Calculations on the reaction Hf* + 2 Al(CH3)3(g) → [2 Al in Hf's place, with 2 CH3 adsorbed]* + Hf(CH3)4(g) at a top Hf atom (originally bonded to 5 O) on bare amorphous HfO2 (1.19 nm² cell) with rev-vdW-DF2//r2SCAN+rVV10 (remark: not checked against measurements; one patch of a glass that a learned potential made; the new atom lies far from the old one's site) yield a reaction energy of the conversion of -0.87 eV.